{"formula": "ordered Ir2RhCoAl3.5Ga0.5", "sg": "R-3m, rhombohedral", "case": "long dopant–dopant distance", "xc": "HSE06", "remark": "doubtful", "DOS within ~0.4 eV of EF [states/eV per atom]": 0.264}
{"formula": "ScPd6PbGe", "sg": "P-6", "xc": "HSE06", "DOS within ~0.4 eV of EF [states/eV per atom]": 0.225, "GH [GPa]": 39.28, "Young's modulus E in the Hill approximation [GPa]": 107.2, "maximum phonon frequency at Γ (simulation cell) [1/cm]": 245.6, "ScPd6Ge2–ScPd6Pb2 mixing energy (P-62m endmembers as reference) [meV per atom]": 12.81, "ν (Hill average)": 0.365}
{"formula": "Pd3Te4", "sg": "C2/m", "case": "neutral Te vacancy (4-fold site), 28-atom cell", "xc": "r2SCAN", "DOS within ~0.4 eV of EF [states/eV per atom]": 0.495}
{"formula": "Si5C", "sg": "P-4m2, tetragonal", "case": "sulfur at the carbon position, 1 in every 8 substituted", "xc": "GFN1-xTB (tight binding)", "DOS within ~0.4 eV of EF [states/eV per atom]": 0.242}
{"formula": "Al7Ag2La3", "sg": "R-3m, rhombohedral", "case": "neutral aluminum-site vacancy (6-fold site), periodic cell with 48 atoms", "xc": "r2SCAN", "DOS within ~0.4 eV of EF [states/eV per atom]": 0.431}
{"formula": "Zr4CoNiPt2", "sg": "Pm", "xc": "SCAN", "DOS within ~0.4 eV of EF [states/eV per atom]": 0.728}
{"formula": "BiPd2Sr", "sg": "Pmmn, orthorhombic", "xc": "PBEsol", "DOS within ~0.4 eV of EF [states/eV per atom]": 0.498}
{"formula": "Y5Ge3", "sg": "Fmmm, orthorhombic", "case": "arsenic at the germanium position (9-fold site), 1 in every 12 substituted", "xc": "PBEsol", "DOS within ~0.4 eV of EF [states/eV per atom]": 1.044}
{"formula": "RhPd3Y2Ge4", "sg": "C222, orthorhombic", "case": "cobalt at the palladium position (4-fold site), 1 in every 9 substituted", "xc": "r2SCAN+rVV10", "DOS within ~0.4 eV of EF [states/eV per atom]": 0.471}
{"formula": "Zn2Au2LaBa", "sg": "P-3m1, trigonal", "case": "aluminum at the zinc position, 1 in every 8 substituted", "xc": "r2SCAN", "DOS within ~0.4 eV of EF [states/eV per atom]": 0.700}
{"formula": "Ag4Y3Ca", "sg": "P4/mmm, tetragonal", "case": "neutral silver antisite on the yttrium site (site 2 of 3), periodic cell with 32 atoms", "xc": "HSE06", "DOS within ~0.4 eV of EF [states/eV per atom]": 0.576}
{"formula": "BiY2O2", "sg": "I4/mmm, tetragonal", "xc": "r2SCAN", "DOS within ~0.4 eV of EF [states/eV per atom]": 0.119}
{"formula": "GaSr4Si3", "sg": "Pmm2, orthorhombic", "case": "aluminum at the silicon position (site 1 of 3), 1 in every 12 substituted", "xc": "AM05", "DOS within ~0.4 eV of EF [states/eV per atom]": 0.438}
{"formula": "Bi2Pt3Se2", "sg": "I213, cubic", "case": "tellurium at the selenium position, 1 in every 8 substituted", "xc": "TM", "DOS within ~0.4 eV of EF [states/eV per atom]": 0.272}
{"formula": "delafossite CoPdO2", "sg": "R-3m, rhombohedral", "xc": "LDA", "DOS within ~0.4 eV of EF [states/eV per atom]": 0.375}
{"formula": "LiRuO3", "sg": "R-3c", "xc": "r2SCAN+SOC", "remark": "doubtful: a missing or small moment may come from starting with too little spin, or none", "DOS within ~0.4 eV of EF [states/eV per atom]": 0.610}
{"formula": "In2Pt8CeLa", "sg": "P-4m2, tetragonal", "xc": "HSE06", "DOS within ~0.4 eV of EF [states/eV per atom]": 0.536}
{"formula": "Y8Te", "sg": "P-62m, hexagonal", "xc": "r2SCAN+rVV10", "DOS within ~0.4 eV of EF [states/eV per atom]": 1.123}
{"formula": "rock-salt chromium mononitride", "case": "hafnium at the chromium position, dopant: Hf, 25%", "xc": "r2SCAN", "remark": "not the ground state", "DOS within ~0.4 eV of EF [states/eV per atom]": 0.204, "spin polarization ratio near the Fermi energy [%]": 13.87, "total spin moment ms of the cell [Bohr magnetons]": 8.729, "largest atomic spin magnetic moment [Bohr magnetons]": 2.647}
{"formula": "Sc4GaTe2Se", "sg": "P2/m", "xc": "MS-PBEl", "DOS within ~0.4 eV of EF [states/eV per atom]": 0.391}
{"formula": "cesium ozonide", "sg": "P21/c, monoclinic", "xc": "SOGGA", "DOS within ~0.4 eV of EF [states/eV per atom]": 0.658}
{"formula": "Ta3AsP2", "sg": "P-6m2, hexagonal", "case": "sulfur at the phosphorus position, 1 in every 8 substituted", "xc": "HSE06", "DOS within ~0.4 eV of EF [states/eV per atom]": 0.144}
{"formula": "MoW4Nb2Ta", "sg": "Pmmm, orthorhombic", "case": "neutral tantalum-site vacancy, periodic cell with 32 atoms", "xc": "HSE06", "DOS within ~0.4 eV of EF [states/eV per atom]": 0.502}
{"formula": "Pd4Pt2B", "sg": "Fddd, orthorhombic", "case": "indium at the palladium position, 1 in every 16 substituted", "xc": "PBEsol", "DOS within ~0.4 eV of EF [states/eV per atom]": 0.770}